Computed values

When Bi incorporated on the Sc sublattice (site 2 of 2) in Hf2N6Sc3Zr (C2/m, No. 12) (on 1 of 12 sublattice sites) is calculated with DFT (r2SCAN), the a is 5.567 Å, the cell length b is 9.639 Å, the c lattice constant is 5.586 Å, the average bond length at the dopant site (6 nearest neighbors) is 2.392 Å and the ΔV_atom/V_atom is 1.985 %. When Ru incorporated on the Ni sublattice in NiO4W (P2/c, No. 13) (on 1 of 4 sublattice sites) is calculated with hybrid DFT (HSE06) (remark: not the ground state), the a is 4.609 Å, the cell length b is 5.701 Å, the c lattice constant is 4.916 Å, the average bond length at the dopant site (6 nearest neighbors) is 2.075 Å and the ΔV_atom/V_atom is 0.623 %. We ran DFT (r2SCAN) on As incorporated on the O sublattice (1-fold site) in shcherbinaite (O5V2) (on 1 of 20 sublattice sites) and found that its a is 3.565 Å, its cell length b is 11.65 Å, its c lattice constant is 4.403 Å, its average distance from the impurity site to its closest neighbour is 1.721 Å and its ΔV_atom/V_atom is 2.483 %. We ran DFT (r2SCAN) on As incorporated on the P sublattice in Be2N3P (Cmc21, No. 36) (on 1 of 6 sublattice sites) and found that its a is 8.475 Å, its cell length b is 4.896 Å, its c lattice constant is 4.594 Å, its average bond length at the dopant site (4 nearest neighbors) is 1.775 Å and its ΔV_atom/V_atom is 1.675 %. When PtTe5 (P2/m) is calculated with DFT (r2SCAN), the a is 5.209 Å, the cell length b is 4.130 Å, the c lattice constant is 8.404 Å, the density is 7.651 g/cm^3, the mean nearest-neighbour distance is 2.777 Å and the β (conventional cell) is 90.58 degrees. When Mo3ReS6Te2 (Pmm2) is calculated with r2SCAN+D3(BJ), the a is 3.219 Å, the cell length b is 12.94 Å and the c lattice constant is 5.661 Å. We ran DFT (r2SCAN) on Ga substituting for In in MgInAlTe4 (I-4) (1 in 5) and found that its a is 6.231 Å, its c lattice constant is 12.25 Å, its average bond length at the dopant site (4 nearest neighbors) is 2.654 Å and its ΔV_atom/V_atom is -0.947 %. We ran DFT (r2SCAN) on Sn incorporated on the Al sublattice (site 1 of 2) in AlGa2P3 (Pm, No. 6) (on 1 of 4 sublattice sites) and found that its a is 6.732 Å, its cell length b is 3.898 Å, its c lattice constant is 9.494 Å, its average bond length at the dopant site (4 nearest neighbors) is 2.529 Å and its ΔV_atom/V_atom is 1.952 %. We ran DFT (r2SCAN) on vanadium incorporated on the Ti sublattice in GaPt2SbTi2 (I-42d, No. 122) (on 1 of 8 sublattice sites) and found that its a is 6.082 Å, its c lattice constant is 12.14 Å, its average bond length at the dopant site (10 nearest neighbors) is 2.873 Å and its ΔV_atom/V_atom is -0.203 %. We ran r2SCAN+D3(BJ) on Hf substituting for Zr in ZrS2 (P63mc) (1 in 8) and found that its a is 3.671 Å, its c lattice constant is 11.81 Å, its average bond length at the dopant site (6 nearest neighbors) is 2.544 Å and its ΔV_atom/V_atom is -0.217 %. We ran DFT (r2SCAN) on Bi substituting for Ti (site 2 of 2) in Zr4Ti3N7 (P-1) (1 in 6) and found that its a is 3.204 Å, its cell length b is 7.161 Å, its c lattice constant is 7.807 Å, its average bond length at the dopant site (6 nearest neighbors) is 2.362 Å and its ΔV_atom/V_atom is 4.817 %. When Au incorporated on the Ge sublattice in orthorhombic CuGeO3 (on 1 of 6 sublattice sites) is calculated with r2SCAN+rVV10 (remark: not the ground state), the a is 8.322 Å, the cell length b is 2.994 Å, the c lattice constant is 4.759 Å, the average bond length at the dopant site (4 nearest neighbors) is 2.099 Å and the ΔV_atom/V_atom is 1.770 %. When BaCF (C2/m, No. 12) is calculated with DFT (r2SCAN), the a is 7.712 Å, the cell length b is 4.383 Å and the c lattice constant is 7.663 Å. We ran DFT (PBEsol) on Te incorporated on the Zn sublattice in OZn (with 25% tellurium) and found that its a is 3.195 Å, its c lattice constant is 5.912 Å, its average bond length at the dopant site (4 nearest neighbors) is 2.661 Å and its ΔV_atom/V_atom is 9.619 %. We ran DFT (r2SCAN) on Zn incorporated on the Li sublattice (site 2 of 2) in LaLi2Te4Y (P2/m, No. 10) (on 1 of 8 sublattice sites) and found that its a is 7.554 Å, its cell length b is 4.435 Å, its c lattice constant is 7.680 Å, its average bond length at the dopant site (6 nearest neighbors) is 2.967 Å and its ΔV_atom/V_atom is -0.677 %. We ran DFT (r2SCAN) on Co3Fe3Ni9Pd (Pm, No. 6) and found that its a is 7.035 Å, its cell length b is 3.537 Å and its c lattice constant is 7.150 Å. When hexagonal Mn3Ge (P63/mmc) is calculated with DFT (r2SCAN), the a is 5.442 Å and the c lattice constant is 4.382 Å. As measured, it has a = 5.347 Å (D0_19, composition Mn3.4Ge). When Al substituting for Cd in Pb3CdSeTe3 (Pmmm) (1 in 4) is calculated with DFT (r2SCAN), the a is 4.433 Å, the cell length b is 6.402 Å, the c lattice constant is 8.938 Å, the average bond length at the dopant site (6 nearest neighbors) is 2.911 Å and the ΔV_atom/V_atom is -0.261 %. When TaZn2Al5 (C2/m) is calculated with DFT (r2SCAN), the a is 5.553 Å, the cell length b is 5.429 Å and the c lattice constant is 8.591 Å. We ran DFT (r2SCAN) on TaMo15 (Pm-3m) and found that its a is 6.318 Å. When Sn substituting for Ga (site 1 of 2) in ScInGaN3 (C2/m) (1 in 4) is calculated with DFT (r2SCAN), the a is 16.63 Å, the cell length b is 3.198 Å, the c lattice constant is 5.489 Å, the average bond length at the dopant site (6 nearest neighbors) is 2.215 Å and the ΔV_atom/V_atom is 3.310 %. When In incorporated on the Cd sublattice (site 1 of 2) in Cd2MgO6Zn3 (Pm, No. 6) (on 1 of 4 sublattice sites) is calculated with DFT (r2SCAN), the a is 5.739 Å, the cell length b is 3.324 Å, the c lattice constant is 8.307 Å, the average bond length at the dopant site (4 nearest neighbors) is 2.084 Å and the ΔV_atom/V_atom is 0.334 %. When Se incorporated on the P sublattice (site 1 of 5) in AlAsIn5P5 (Cm, No. 8) (on 1 of 15 sublattice sites) is calculated with DFT (r2SCAN), the a is 13.79 Å, the cell length b is 4.168 Å, the c lattice constant is 11.78 Å, the average bond length at the dopant site (4 nearest neighbors) is 2.673 Å and the ΔV_atom/V_atom is 1.338 %. When SnGe2Si3N8 (R-3m) is calculated with DFT (r2SCAN), the a is 5.706 Å and the c lattice constant is 14.29 Å. We ran DFT (PBEsol) on IrNi5Rh2 (I4/mmm, No. 139) and found that its a is 5.156 Å and its c lattice constant is 7.086 Å. When Ca incorporated on the Ti sublattice in NiAs-type SeTi (P63/mmc, No. 194) (on 1 of 18 sublattice sites) is calculated with DFT (r2SCAN), the a is 3.489 Å, the c lattice constant is 6.727 Å, the average bond length at the dopant site (6 nearest neighbors) is 2.744 Å and the ΔV_atom/V_atom is 3.333 %. When Bi substituting for Cd in chalcopyrite CdGeAs2 (I-42d) (1 in 8) is calculated with DFT (r2SCAN), the a is 6.060 Å, the c lattice constant is 11.31 Å, the average bond length at the dopant site (4 nearest neighbors) is 2.848 Å and the ΔV_atom/V_atom is 2.831 %. When Pd incorporated on the Pt sublattice in PtY2 (Pnma, No. 62) (on 1 of 8 sublattice sites) is calculated with DFT (r2SCAN), the a is 7.147 Å, the cell length b is 4.805 Å, the c lattice constant is 8.814 Å, the average bond length at the dopant site (7 nearest neighbors) is 2.980 Å and the ΔV_atom/V_atom is 0.181 %. When Cu2MgSe4Sn (I-4, No. 82) is calculated with DFT (r2SCAN), the a is 5.758 Å and the c lattice constant is 11.59 Å. We ran DFT (r2SCAN) on Zr incorporated on the Nb sublattice in A15 Nb3Sn (on 1 of 24 sublattice sites) and found that its a is 5.318 Å, its average bond length at the dopant site (14 nearest neighbors) is 3.124 Å and its ΔV_atom/V_atom is 0.781 %. When Pb incorporated on the Ru sublattice in B2 RuV (on 1 of 16 sublattice sites) is calculated with DFT (r2SCAN), the a is 3.009 Å, the average bond length at the dopant site (8 nearest neighbors) is 2.715 Å and the ΔV_atom/V_atom is 2.333 %. When Au incorporated on the Ru sublattice (site 2 of 3) in La2Ru5Si4 (Fmmm, No. 69) (with 5% gold) is calculated with DFT (r2SCAN), the a is 5.918 Å, the cell length b is 10.31 Å, the c lattice constant is 12.71 Å, the average bond length at the dopant site (4 nearest neighbors) is 2.568 Å and the ΔV_atom/V_atom is 0.211 %.